Formula, Symmetry, Functional, Result
InPt5Ba12, #12, r2SCAN+rVV10, product of resistivity and electron mean free path along the least favourable axis 65.9 ×10⁻¹⁶ Ω m²
Pa2O2Se, #164, r2SCAN meta-GGA, formation energy -2.85 eV/atom
InNb4Te8, Imm2, r2SCAN+rVV10, energy above the convex hull 0.0 meV/atom; cohesion energy 4.36 eV/atom; ρ 6.89 g/cm^3; DFT+SOC formation energy -0.527 eV/atom
Bi2RaLi4, #166, HSE06 hybrid DFT, calculated band gap Eg 0.85 eV